Within DFT (r2SCAN), Mg_In–O_P in zinc-blende indium phosphide [F-43m] (charge 0) (remark: such values missed their lab check, which had only other elements; one k-point can split like atoms by about 0.3 eV) is found to have an initial-state shift in In 3d core-electron binding energy (ΔCEBE) from its perfect-crystal value, for a single atom 2.8 Å from the defect center of 0.72 eV, an average change in indium 3d binding energy from its perfect-crystal value for 2 atoms 2.9 Å from the defect center (initial-state approximation) of 0.72 eV, an average change in phosphorus 2p binding energy from its perfect-crystal value for 3 atoms 3.2 Å from the defect center (initial-state approximation) of -0.42 eV, an average change in phosphorus 2p binding energy from its perfect-crystal value for 5 atoms 4.2 Å from the defect center (initial-state approximation) of 0.08 eV, an average change in indium 3d binding energy from its perfect-crystal value for 2 atoms 4.4 Å from the defect center (initial-state approximation) of -0.14 eV and an average change in phosphorus 2p binding energy from its perfect-crystal value for 3 atoms 5.0 Å from the defect center (initial-state approximation) of 0.13 eV.